At the r2SCAN with HSE06 band edges level, Ta on Lu's site in M'-LuTaO4 (P2/c) (in the growth that favours it most) shows a formation energy (E$_{F}$ = E$_{g}$/2) of -1.32 eV.
According to r2SCAN with HSE06 band edges, lithium replacing strontium (Li$_\text{Sr}$) in strontium germanate (P$\bar{1}$) (site 2i at 0.42 0.84 0.99, in the growth that favours it most) (remark: further charges may be stable) has a formation energy (E$_{F}$ = E$_{g}$/2) of 1.01 eV.
According to r2SCAN+rVV10 with HSE06 band edges, a magnesium interstitial (Mg$_\text{i}$) in Mg$_{2}$TeSe (P3m1) (in the growth that favours it most) (remark: further charges may be stable) has a formation energy (E$_{F}$ = E$_{g}$/2) of 0.55 eV.
According to r2SCAN with HSE06 band edges, lithium replacing zinc (Li$_\text{Zn}$) in MgZnSeS (P3m1) (in the growth that favours it most) has a formation energy (E$_{F}$ = E$_{g}$/2) of 0.00 eV.